{"formula": "Cu1 In1 S1 Te1", "sg": "I2₁2₁2₁, no. 24", "xc": "r²SCAN with independent particles and HSE06's gap, at long wavelengths", "zero-frequency birefringence at the independent-particle level": 0.079, "zero-frequency IPA refractive index n(0)": 2.97}
{"formula": "L21 Fe₂TiGa(311) surface", "xc": "r²SCAN", "surface energy per unit area [J/m^2]": 1.84}
{"formula": "Ga3 Se4", "sg": "Fd3̄m, no. 227", "xc": "r²SCAN", "relative spread of the superconducting gap over the Fermi surface (r2SCAN, with any SOC correction) [%]": 29, "r2SCAN London penetration depth λ_L in the clean limit, including any SOC correction [nm]": 62, "ξ_clean (r²SCAN, incl. spin-orbit coupling correction, if any) [nm]": 407, "product λ⟨ω²⟩ of EPC constant and mean square phonon frequency in r2SCAN, with any SOC correction [meV²]": 136, "r2SCAN logarithmically averaged phonon energy ħω_log, with the spin-orbit coupling correction if any [meV]": 11.3, "depairing current density J_d of the defect-free crystal [MA/cm²]": 6.5}
{"formula": "Li4 Nb2 Ni3 O16 Ti3", "sg": "P1, no. 1", "xc": "r²SCAN+U", "cell volume per atom [A^3/atom]": 10.8}
{"formula": "Ag1 Cl6 Rb2 Rh1", "sg": "P3̄m1, no. 164", "xc": "r²SCAN+rVV10 with independent particles and HSE06's gap, at long wavelengths", "zero-frequency birefringence at the independent-particle level": 0.028, "zero-frequency IPA refractive index n(0)": 1.86}
{"formula": "Al2 Ba1 O7 Sb2", "sg": "R32, no. 155", "xc": "r²SCAN", "compression modulus [GPa]": 61}
{"formula": "orthorhombic SrSnO₃", "sg": "Pnma, no. 62", "xc": "r²SCAN", "electronic contribution to the dielectric constant from r2SCAN": 3.96}
{"formula": "NaCa4B3N6", "sg": "Im-3m", "xc": "HSE", "largest principal value of the lattice thermal conductivity tensor at 300 K (HSE06, phonon BTE) [W/m-K]": 2.53}
{"formula": "Ga1 Mg1", "sg": "I4₁/a, no. 88", "xc": "r²SCAN", "enthalpy of formation [eV/atom]": -0.17, "experiment": "formation enthalpy = -26 kJ/mol (referred to solid Mg and solid Ga)"}
{"formula": "Mg1 Ru4 Si3(001) surface", "sg": "P4/mmm, no. 123", "xc": "r²SCAN", "surface energy per unit area [J/m^2]": 2.23}
{"formula": "O5 Sc2 Ti1", "sg": "Amm2, no. 38", "xc": "r²SCAN", "max. k_t² [%]": 0.8, "d_33,max [pC/N]": 3.5, "maximum longitudinal piezoelectric stress coefficient [C m⁻²]": 0.56, "largest thin-film transverse piezoelectric coefficient e31,f [C m⁻²]": 0.61, "g_33,max [mV m/N]": 21.5, "largest ratio of the squared effective piezoelectric coefficient e31,f to the absolute permittivity [GPa]": 2.8}
{"formula": "K2NiF4-type K₂CoF₄", "xc": "r²SCAN", "enthalpy of formation [eV/atom]": -2.73}